DFT results

Calculations on monoclinic Al2 Ga1 Sb3 (space group Cc) with DFT-r2SCAN yield an energy of formation of -0.24 eV per atom.

With PET-OMat-S (machine-learned potential), we obtain for orthorhombic Ge2 Ir1 Ni1 Ti2 (space group Pmn21) an energy of formation of -0.68 eV per atom.